We ran HSE06 ΔSCF on an O atom (bonded to 1 Ga at 1.82 Å, 1 Zn at 1.87 Å and 1 In at 2.11 Å; 3.9 Å from the defect's centre; 4.3 Å into the amorphous InGaZn4O7 from the interface) at C on O's site with added H (charge -1; 1.6 Å into the amorphous InGaZn4O7 from the interface) in a stack of amorphous Al2O3 film on amorphous InGaZn4O7 (remark: atoms' shifts narrowly missed their lab check; one small model of the interface) and found that its core-level O 1s binding-energy shift (relative to the same atom without the defect) is -0.28 eV.

We ran HSE06 (partly with r2SCAN force constants) + T-matrix and Boltzmann transport on a F(i) center in AlAs (1E20 defects/cc, defect charge -1, free-carrier scattering off) (remark: the same calculation in r2SCAN missed its lab check on dopants that give free carriers; the defect's scattering is probably a little low) and found that its reduction of the lattice thermal conductivity at 300 K is 56 % and its added thermal resistivity at 300 K is 13 m K/kW.

We ran HSE06 on r2SCAN geometries on Zn2SnO4 (P4122) with W replacing 25% of the Sn atoms, i.e. 3.1×10²¹ W atoms per cm³ (neutral dopants in a periodic supercell, undoped r2SCAN lattice parameters, without SOC) (remark: not checked against measurements) and found that its shift on doping of the lowest level into which the valence band edge splits (majority spin) is -0.121 eV, its spectral weight of the lowest level into which the valence band edge splits (majority spin) is 27 %, its shift on doping of the second-lowest level into which the valence band edge splits (majority spin) is 0.011 eV and its spectral weight of the second-lowest level into which the valence band edge splits (majority spin) is 68 %.

We ran DD-r2SCAN on the Vac(C)-H(i) associate in diamond (C) (spin-polarized, total moment 2 μB at charge state -1 and 1 μB at charge state -2) (remark: from an extrapolated curve; such barriers missed their lab check, and real ones can be far lower) and found that its classical capture barrier from the configuration-coordinate curves (electron capture at charge -1) is 1.35 eV.

When Pt(MeCp)Me3 adsorbed on fluorinated anatase TiO2(101), with 5.2 terminal F and 5.2 bridging F per nm² (undissociated, 0.86 molecules/nm²) is calculated with r2SCAN+rVV10 (remark: the gap nearly closes, so it's sensitive to the cell and method), the shortest nonbonded distance from adsorbate H to surface F is 2.27 Å, the largest change in Pt-C bond length on adsorption is 0.045 Å and the largest change in C-C bond length on adsorption is 0.019 Å.

We ran RPBE-D3//r2SCAN+rVV10 on SiMe4 adsorbed on α-cristobalite SiO2(101) with 4.9 F per nm² (coverage 0.61 per nm², intact) (remark: not checked against measurements) and found that its adsorption energy (negative if bound) is -0.35 eV.

We ran r2SCAN+rVV10 on a 3-atom Al cluster on the hydroxylated m-HfO2 (-111) surface, with terminal and bridging OH coverages of 2.3 and 2.3 nm⁻² (lowest-energy structure lying parallel to the surface) and found that its shortest Al-Al distance within the cluster is 2.72 Å, its shortest distance to a surface O atom is 1.89 Å, its net Bader charge on the cluster is 1.67 e, its net Hirshfeld spin moment on the cluster is 0.5 μB and its adhesion energy against the free cluster frozen in this shape (positive if bound) is 4.54 eV.

When interstitial O in Al2SbAs [P-4m2] (an ordered alloy) is calculated with HSE (remark: a lower state may be missing; this method missed its lab check on levels), the zero phonon line (hole capture at charge -2) is 0.80 eV, the relaxation energy (hole capture at charge -2) is 0.31 eV, the classical barrier to nonradiative capture (hole capture at charge -2) is 0.19 eV and the emission peak if radiative (hole capture at charge -2) is 0.49 eV.

We ran r2SCAN+rVV10 on rescaled r2SCAN geometries on boron diffusing interstitially in Ti2CN [I41/amd] (remark: not checked against measurements) and found that its migration barrier for diffusion within the (001) plane (without zero-point energy) is 1.13 eV and its migration barrier for diffusion within the (001) plane (with zero-point energy from r2SCAN) is 1.12 eV.

When the gas-phase protolysis Ru(C2H5)Cp(CO)2 + CH3OH → Ru(CH3O)Cp(CO)2 + C2H6 is calculated with PBE0-D3(BJ)//ωB97X-D3(BJ) (remark: the same calculation in ωB97M-V missed its lab check on activation energies; part of the path wasn't followed, so the barrier may be higher), the transition-state enthalpy at 298 K (relative to the separated reactants, singlet path, step 1 of 2) is 143.0 kJ/mol.

When the aqueous [SbBr(OH)2(H2O)] complex (four-coordinate seesaw, total spin 0) is calculated with B3LYP-D4/C-PCM with no outer waters, the O-H bond length of the most positive H is 0.973 Å, the zero-point energy is 130.4 kJ/mol and the coordination number of Sb is 4.

When the elementary step *HCOOH → *COOH + *H on Rh(111) in the presence of 1.9 adsorbed MeCp per nm² (supercell area of 1.57 nm²) is calculated with optB88-vdW//rev-vdW-DF2 (remark: not checked against measurements), the reaction energy (each species adsorbed separately) is -0.70 eV.

We ran r²SCAN on an In atom (bonded to 5 O; 2.90 Å from the defect) at interstitial H (charge -1; as a hydroxyl; nearest metals Ga at 2.3 Å, In at 2.7 Å, Zn at 2.7 Å, In at 2.9 Å and In at 3.0 Å) in amorphous In-Ga-Zn oxide (In:Ga:Zn = 2:1:3) (remark: not checked against measurements; a learned potential made the glass; the structure isn't a minimum in HSE06; it may ionize in a larger cell; metals trap two of the electrons, and in HSE06 such forms are almost never as stable as charge +1; without the cell's charged background, about 0.2 eV higher per unit of positive charge; with the core hole its sign may differ) and found that its initial-state In 1s binding-energy shift (relative to its element's mean in the defect-free film) is 0.23 eV and its initial-state In 1s binding-energy shift (relative to the same atom without the defect) is 0.04 eV.

When a C atom (in CH3; bonded to 3 H, and to 3 Mo of the surface) of the adsorbed product of the step InMe3 → InMe2* + Me* on Mo(110) surface with a 1/2 ML (2×1) oxygen overlayer in threefold sites (adsorbate coverage of 0.89 per nm²) is calculated with RPBE ΔSCF on r2SCAN+rVV10 geometries (remark: its lab check passed, but had no case like this; the product may have lower forms), the core-level C 1s binding energy (from the Fermi level, calibrated to one measured line) is 283.89 eV.

When the P(Ge)-Y(Ge) associate in alpha-quartz GeO2 (charge +1, spin 1/2, about C1 symmetry, nucleus: Ge with 4 O at 1.74 Å, 3.68 Å from the atom with the most spin) is calculated with DD-PBE0 on HSE06 geometries (remark: a lower, rearranged state exists; the isotropic part lacks core polarization), the isotropic ⁷³Ge hyperfine coupling a is 0.52 MHz and the axial ⁷³Ge hyperfine coupling b (A∥ = a + 2b) is -0.05 MHz.

When cleavage through a sheet of S on Cu sites in the (111) plane of Cu [Fm-3m] (6.03 S per nm² or 1 per 3 primitive cells of the plane, neutral cell, cut between atomic planes 2.06 Å apart) is calculated with r²SCAN (remark: not checked against measurements), the relaxed work of separation (both faces together) is 1.557 J/m².

We ran ωB97M-V/SMD//B3LYP-D4 with 12 explicit outer waters and a learned potential's vibrations on the aqueous conversion of [Cu(C3H5O3)(H2O)2] (T-shaped, singlet, ligand bound by 1 carboxyl O, protonated at alcohol O) to [Cu(C3H5O3)(H2O)] (linear, singlet, ligand bound by 1 carboxyl O, protonated at alcohol O) (balanced by liquid water; ligand, in any protonation state: L-lactate) (remark: not checked against measurements; unsure by about 10 kJ/mol) and found that its standard Gibbs energy change at 25 °C is 7.0 kJ/mol.

When a single Mg adatom at a close-packed step of Ta(110) is calculated with GGA-PBEsol (remark: the same calculation in r2SCAN+rVV10 missed its lab check on metal adatoms), the adsorption energy at the step's foot, from the free atom (negative if bound) is -2.558 eV.

When the aqueous cleavage of the Si-N bond of SiCl(OH)2-NHSiH3 (a cluster model of nitride with leftover Cl) by HF with H3PO4 (extra explicit H2O: 3, etchant: 1 mol/L, preassociated, mechanism: associative) is calculated with ωB97M-V/C-PCM//B3LYP-D4 (remark: this method missed its lab check), the Gibbs energy of the fourth intermediate relative to the separated reactants (adduct, 25 °C) is -14.9 kJ/mol, the Gibbs energy of the fifth transition state relative to the separated reactants (Si-N breaks, 25 °C) is 19.1 kJ/mol and the Gibbs energy of the product complex relative to the separated reactants (25 °C) is -36.3 kJ/mol.

When an O atom (bonded to 1 In and 2 Ga; 3.89 Å from the defect) at interstitial H (charge -1; as a hydroxyl; nearest metals Ga at 2.5 Å, In at 2.7 Å, Ga at 3.1 Å, In at 3.2 Å and Ga at 3.2 Å) in non-crystalline In-Ga oxide of metal composition In:Ga = 1:2 is calculated with LAK on r2SCAN geometries (remark: such values missed their lab check; a learned potential made the glass; the structure isn't a minimum in HSE06; metals trap two of the electrons, and in HSE06 such forms are almost never as stable as charge +1; includes a lasting rearrangement of the glass), the quadrupole coupling C_Q of ¹⁷O is 2.77 MHz.

We ran r2SCAN+rVV10 on a 4-layer stack of GaS in AbbA BccB CbbC BaaB stacking (sites lettered from the bottom, anions in capitals) (remark: not checked against measurements) and found that its interlayer binding energy (per interface) is 15.58 meV/Å², its electrostatic potential step (vacuum above minus below) is -20.3 mV and its out-of-plane 2D polarization (positive upward) is -0.180 pC/m.

When diffusion of aluminum along the Σ3 (112)[1-10] symmetrical tilt grain boundary in face-centered cubic iridium is calculated with r²SCAN (remark: this method missed its lab check; may depend on the cell's width), the migration barrier of the Al interstitial or interstitialcy (along [11-1]) is 3.03 eV.

When Sn impurity in Ta4N5 [I4/m] (element-rich limits at μi = μi(pure element) or where a vacancy formation energy reaches zero, other compounds neglected) is calculated with PBEsol on r2SCAN geometries (remark: not checked against measurements), the equilibrium activation energy of diffusion as an interstitial, from its most stable site (Ta-rich) is 5.52 eV and the equilibrium activation energy of diffusion as an interstitial, from its most stable site (N-rich) is 7.59 eV.

When K on In's site in InAlP2 [P-4m2] is calculated with G0W0 from r2SCAN + r2SCAN relaxation energies (remark: not converged with the cell's size; not checked against measurements), the transition level above valence band (-1/-2) is 1.33 eV.